DFT results

With ωB97M-V//ωB97X-D3(BJ), we obtain for the gas-phase ion-pair formation e⁻ + HfF(NMe2) → HfF⁻ + NMe2⁺ (rearranged) + e⁻ (remark: not checked against measurements) a 0 K thermochemical limit for the reaction of 9.59 eV.
Calculations on an O atom (bonded to 2 In and 1 Ga; to 2 In and 2 Zn without the defect; 3.60 Å from the defect) at interstitial H (charge -1; as a hydroxyl; nearest metals Zn at 2.4 Å, In at 2.6 Å, Ga at 2.6 Å, In at 2.7 Å and In at 2.9 Å) in amorphous In-Ga-Zn oxide (In:Ga:Zn = 3:1:1) with LAK on r²SCAN geometries (remark: such values missed their lab check; a learned potential made the glass; metals trap two of the electrons, and in HSE06 such forms are almost never as stable as charge +1; includes a lasting rearrangement of the glass) yield a ¹⁷O quadrupolar coupling constant C_Q of 3.62 MHz.
Calculations on anatase TiO2 (I41/amd) with Sb on 6.25% of the Ti sites (1.8×10²¹ cm⁻³) (periodic array of neutral dopants, at the undoped r2SCAN lattice, no spin-orbit coupling) with HSE06 on r²SCAN geometries (remark: not checked against measurements) yield an ε_F − ε_c for the undoped host with a jellium background at matched electron concentration of 0.540 eV.
Calculations on H2O2-mediated Sc–O bond scission in the Sc2O3 model cluster Sc(OH)F(H2O)-OSc(OH)2(H2O) in water without cleavage of the etchant's O–O bond (3 additional explicit water molecules, 1 M etchant, pathway in which the metal first binds the incoming group) with ωB97M-V/SMD//B3LYP-D4 (remark: this method missed its lab check; includes the metal's uptake of water; the metal may hold too few waters; forms with a further bridge, which can be much lower, were left out) yield an electronic energy of the post-reaction complex with respect to the separated reactants of -133.5 kJ mol⁻¹.
Calculations on Zr on In's site next to interstitial O in bixbyite In2O3 (space group Ia-3) (charge 0, spin 1/2, on the In site with 6 O at a mean 2.19 Å, about C1 symmetry, nucleus: Zr with 7 O at 2.01 to 2.23 Å, part of the defect, 2.01 Å from the atom with the most spin) with PBEsol on HSE06 geometries (remark: this charge is never the stable one; the isotropic part lacks core polarization) yield a ⁹¹Zr dipolar hyperfine term T (A∥ = a_iso + 2T) of 0.49 MHz.
Calculations on HF/SnO2(110) (rutile, 1.6 molecules nm⁻² adsorbed on the clean surface) (surface area of 1.29 nm² per cell) with r²SCAN+rVV10 (remark: from a provisional projection; sensitive to the slab's thickness) yield a mean ICOHP of the intact O–Sn back bonds before modification, for surface O bonded to 1 H of the added atoms of -6.07 eV and a mean ICOHP per intact O–Sn back bond in the modified surface, surface O carrying 1 added H of -4.16 eV.
Calculations on reacted SiCl4 (split into Cl3Si (on O) and Cl (on Al)) on hydroxylated α-Al2O3(1-102) substrate with 4.1 × 10¹⁴ terminal and 4.1 × 10¹⁴ bridging OH groups per cm² (surface concentration Γ = 0.82 nm⁻²) with r²SCAN on r²SCAN+rVV10 geometries (remark: other products may be lower) yield a vacuum-level shift upon adsorption (vs. the adsorbate-free surface) of 0.04 eV.
With harmonic transition-state theory on rev-vdW-DF2, we obtain for the reaction Pt(CO)2* → Pt(CO)* + CO* on Pt(111) (remark: this method missed its lab check on barriers) a log10(k_f/s⁻¹) at 200 °C of 11.1, a log10(k_f/s⁻¹) at 300 °C of 11.4, a log10(k_f/s⁻¹) at 400 °C of 11.6 and a base-10 logarithm of the per-site reverse rate constant in s⁻¹ at 300 °C and unit coverages of 9.9.
With r2SCAN meta-GGA, we obtain for an excess nitrogen atom in a-W2C (single-cell result, most stable binding site, local environment W 1.99, 2.00, 2.01, 2.15, 2.22 Å) (remark: a most stable site has a host atom moved to another place, and a lower one may have been missed; a learned potential made the glass) a lowest of the three N vibrational frequencies with host atoms fixed of 477 1/cm, a vibrational wavenumber of N in the frozen host (intermediate of three modes) of 596 1/cm and an ω_max of the three N vibrational modes in the frozen-host approximation of 799 1/cm.
With r2SCAN meta-GGA, we obtain for Y on Hf's site next to interstitial H in HfO2 (space group Pca21) (charge -2, C1 symmetry) an average H–Hf bond length (2 bonds of the defect H, 96-site supercell, single k-point) of 2.022 Å and a net spin magnetic moment of 0 Bohr magnetons.
Calculations on an Y_Hf-C_O pair in ZrHfO4 (space group Pc) (polar orthorhombic phase, Hf and Zr in alternate (001) planes, charge 0, spin 1/2, on the O site with 2 Hf and 2 Zr at a mean 2.19 Å, about C1 symmetry, nucleus: C with 1 O at 1.43 Å, 2 Zr at 2.22 to 2.25 Å, 1 Hf at 2.41 Å and 1 Y at 2.61 Å, part of the defect and with the most spin) with r²SCAN on HSE06 geometries (remark: this charge is never the stable one) yield a site spin magnetisation (Voronoi-cell integration) of 0.654 electrons.
Calculations on a single Pd adatom at an A step (with a square microfacet) of Au(111) with transition-state theory on RPBE with r²SCAN+rVV10's prefactor (remark: the same calculation in r2SCAN+rVV10 missed its lab check on barriers) yield an edge-diffusion jump rate per path along the base of the step at 25 °C of 6400 s⁻¹, an edge-diffusion jump rate per path along the base of the step at 100 °C of 370000 s⁻¹, an edge-diffusion jump rate per path along the base of the step at 250 °C of 3.7e+07 s⁻¹ and an edge-diffusion jump rate per path along the base of the step at 400 °C of 4.9e+08 s⁻¹.